CrCs4Se2S2 in C2 | DFT (PBEsol) | formation energy: -0.98 eV per atom
Ga5As2Sb3 in I-4m2 | PET-MAD-S 1.6 (machine-learned potential) | atomic volume: 26.4 Å³/atom
KHgC2N2I in Cmcm, Al substituting for Hg, 1 in 6 | r2SCAN meta-GGA | cell parameter a: 4.254 Å | b-axis length: 16.28 Å | cell length c: 9.836 Å | mean dopant–neighbour distance over the 2 closest atoms: 1.974 Å | ΔV_atom/V_atom: -2.495 %
RhIrTa6 in Pm-3 | r2SCAN meta-GGA | atomic volume: 17.0 Å³/atom
AlPt5 in P4/mmm, neutral platinum vacancy (site 2 of 3), 54-atom supercell | HSE06 hybrid DFT | density of states N(E) averaged over approximately E_F ± 0.4 eV: 0.705 states/eV per atom
Al3CuCa2 in P6_3/mmc, (10-10) surface plane, thickness t = 4.8 Å | r2SCAN meta-GGA | surface energy σ: 0.84 J/m^2
WTiO3 in C2/m | r²SCAN+D3(BJ) | atomic volume: 10.5 Å³/atom
GaZn2Rh4Ti in P4/mmm | r²SCAN+SOC | density of states N(E) averaged over approximately E_F ± 0.4 eV: 0.240 states/eV per atom
ZrAg2Sr2Se2S3 in C2/m | r2SCAN meta-GGA | orientationally averaged effective hole mass (harmonic average): 0.443 m_e | ΔH_mix relative to Sr2Ag2ZrS5 (C2/m) and Sr2Ag2ZrSe5 (C2/m): 10.07 meV per atom
Zr3Cr8Al in P3m1, W substituting for Zr (next to 12 Cr and 4 Zr), 1 in 9 | DFT (PBEsol) | density of states N(E) averaged over approximately E_F ± 0.4 eV: 0.967 states/eV per atom
Ba2NiO4 in I4/mmm, (001) surface, 12.9 Å film | DFT-LDA | electron work function: 3.32 eV
CdAg2GeTe3S in P1 | revPBE0 (remark: doubtful: it includes the strain energy of another functional's geometry) | ΔH_mix relative to Ag2CdGeTe4 (I-4) and Ag2CdGeS4 (I-4): 17.55 meV per atom
Cs3Rb2CuSb2 in R-3m, neutral Cs vacancy (next to 2 Cs, 6 Rb and 6 Sb), 32-atom cell | r2SCAN meta-GGA | average outward movement of the atoms coordinating the defect site: -0.110 Å | maximum host-atom displacement: 0.270 Å
Ag3Ni4Co5 in Cm | DFT (PBEsol) | atomic volume: 12.0 Å³/atom
Cs6Na2Pb7Sb in Cm, middle pair | DFT (PBEsol) (remark: doubtful) | defect–defect interaction energy (negative if attractive): 0.103 eV
AgLiSO4 in I-4, (100) surface plane, thickness t = 10.1 Å | DFT (PBEsol) | IP: 6.67 eV